Formula & Symmetry & Method & Mixing energy relative to ZnGeN$_2$ and ZnSiN$_2$ in the P21/c structure [meV atom⁻¹] \\
\hline
monoclinic Zn$_2$SiGeN$_4$ & P2$_1$, no. 4 & PET-MAD-S 1.6 (machine-learned potential) & 3.222 \\